DFT-r2SCAN gives sulvanite NbCu₃Te₄ [No. 215] (temperature: 600, carriers: electrons, doping: 19) a polar phonon's effective energy of 17 meV and a longitudinal modulus, as AMSET was given it of 65 GPa.

DFT-r2SCAN predicts that chalcopyrite BeGeP₂ (temperature: 300, carriers: holes, doping: 19) has a polar phonon's effective energy of 46 meV and a longitudinal modulus, as AMSET was given it of 186 GPa.

DFT-r2SCAN predicts that Au2InGaO4 [P-3m1] (temperature: 600, carriers: holes, doping: 19) has a polar phonon's effective energy of 59 meV and a longitudinal modulus, as AMSET was given it of 212 GPa.

phonons at Γ and the response to a field (r²SCAN+rVV10) gives rhombohedral arsenic tritelluride a polar phonon's effective energy of 19 meV.

phonons at Γ and the response to a field (r²SCAN+D4) predicts that ordered As₂Te₁.₅Se₁.₅ [No. 160] has a polar phonon's effective energy of 20 meV.

DFT-r2SCAN gives CdBaPF [No. 129] (temperature: 300, carriers: electrons, doping: 19) a polar phonon's effective energy of 32 meV and a longitudinal modulus, as AMSET was given it of 90 GPa.